Formula	Case	Theory	Remark	Mean differential reaction energy over the range from zero to this coverage [eV]	Mean energy of reaction for raising the coverage from 7.5 per nm² to this value [eV]
initially bare amorphous HfO2, after adsorbing 10.0 HCl per nm²	reaction HCl(g) → HCl(surface, split or whole), 1.20 nm² cell	rev-vdW-DF2//r2SCAN+rVV10	not checked against measurements; a rebuilt layer, which a real surface needn't reach; one patch of a glass that a learned potential made	-1.01	-0.46